NaGd2WO6 (space group #12); r²SCAN+U; mean electron mass: 5.70 electron masses